According to rev-vdW-DF2, the band of the bend of OH bonded to Hf (mixed with the bend of OH bonded to Hf and Si; Hf-O stretch of OH bonded to Hf; the lower in wavenumber of 2 such; one mode per cell) at the reacting site after the step Hf-O-H* + SiMe3(NMe2) → Hf-O-SiMe3* + HNMe2 (earlier: HfCl4 binds at O-H and loses Cl as HCl, then H2O replaces the grafted group's Cl with OH, releasing HCl (three times)) on α-cristobalite SiO2(101) with 4.9 single silanols per nm² (1.6 nm² cell) (remark: not checked against measurements; another conformer than in r2SCAN+rVV10; the product may have lower forms; less sure, as it couples to atoms that were held) has an absolute IR intensity A per cell (E-field perpendicular to the surface) of 4.4 km/mol.

At the RPBE//rev-vdW-DF2 level, Ni(iPr-dad)2 adsorbed on Ni/Si-terminated NiSi(111) precovered with 3.9 I per nm² (1.54 nm² cell, iPr-dad: 1,4-diisopropyl-1,4-diazabutadiene) (remark: the same calculation in rev-vdW-DF2 missed its lab check on clean surfaces) shows an adsorption energy (negative values indicate binding) of 0.58 eV.

According to r²SCAN + transition-state theory with a kT/h prefactor, near-interface Si dangling bond (back bonds: 2 Si, 1 O) in SiO2 on Si(001) (1.2 Å into the Si from interface 1, total charge 0, reaction: Si-Cl + H2O → Si-OH + HCl) (remark: one path at one site in one model; an end point may not be fully relaxed; not checked against measurements) has a log10(k_forward [s⁻¹]), ZPE included, at 125 °C of -1.1 and a log10(k_forward [s⁻¹]), ZPE included, at 400 °C of 4.9.

According to r²SCAN+rVV10, a tantalum adatom on rhodium (111) (remark: this method missed its lab check on metal adatoms; the slab's magnetism may be an artefact) has an E_ads (vs. isolated atom, negative = bound) of -8.084 eV.